First-principles data

compound, case, functional, remark, "core-level C 1s binding energy (from the vacuum level of the adsorbate-free surface, calibrated to one measured line) [eV]"
(101) surface of α-cristobalite SiO2 with a single-silanol density of 4.9 nm⁻², "C atom (in C10H25HfN2O; bonded to O and 3 C) of the adsorbed product of the step O-Hf(NEtMe)3* + tBuOH → O-Hf(NEtMe)2(OtBu)* + HNEtMe (earlier: Hf(NEtMe)4 binds at O-H and loses NEtMe as HNEtMe), surface concentration Γ = 0.61 nm⁻²", PBEsol ΔSCF on r²SCAN+rVV10 geometries, "its lab check passed, but had no case like this; the product may have lower forms", 291.83